DFT results

Ba2IrO4 [No. 139] / HSE03 / D(E) averaged from about 0.2 eV below to about 0.2 eV above EF 0.451 states/eV per atom
In3Ga5Se4S4 [No. 1], substitutional P on the S site (P_S) (site 2 of 4), 1/8 substitution / MACE-MPA-0 (machine-learned potential) (remark: doubtful: it includes the strain energy of another functional's geometry) / substitutional energy 1.30 eV
Ti3RuZn2, (101)-oriented film, around 9 Å thick, {310} surface in the parent cubic setting, substitutional Zr on the outermost Ti sites / hybrid DFT (HSE06) / computed band-gap energy 0.00 eV
stannite Cu2CdSnS4 [I-42m] / hybrid DFT (HSE06) (remark: doubtful) / computed widest band gap in the vicinity of the Fermi level 1.013 eV [observed: band gap = 1.39 eV (tetragonal)]
BaCaZn [No. 123], (110) facet, thickness t = 8.2 Å / SOGGA (remark: doubtful: it includes the strain energy of another functional's geometry) / surface energy per unit area 0.52 J/m2
SrIr2As2 [No. 139] / DFT (r2SCAN) / D(E) averaged from about 0.2 eV below to about 0.2 eV above EF 0.396 states/eV per atom
In3GaAl2N6 [C2] / HSEsol / computed band-gap energy 2.15 eV
CsBeBr3 [Cmc21], S substituting for Br (next to 2 Be), 1 in 18 / DFT-PBEsol / substitutional energy 2.05 eV
Fe12PtPd3 [No. 229], substitutional Cu on the Pd site (Cu_Pd), 1/6 substitution / DFT (r2SCAN) / D(E) averaged from about 0.4 eV below to about 0.4 eV above EF 0.842 states/eV per atom / DOS spin polarization near EF -70.19 % / net spin magnetic moment per cell 71.52 Bohr magnetons / maximum site-projected spin moment 2.971 Bohr magnetons
Ca2PdZn7 [No. 115], neutral interstitial B (B_i), 30-atom cell, μi = μi(pure element) / AM05 (remark: doubtful: it includes the strain energy of another functional's geometry) / formation energy E_f 0.99 eV
D019 Mg3Y [P63/mmc], neutral Mg-on-Y antisite, 24-atom cell / DFT (r2SCAN) / mean outward displacement of first-shell atoms from the defect site -0.044 Å / maximum host-atom displacement 0.254 Å
Ru3Co3Ni2Al4 [P2/m], (100) surface, 12.1 Å film / DFT (r2SCAN) (remark: doubtful) / vacuum work function 4.79 eV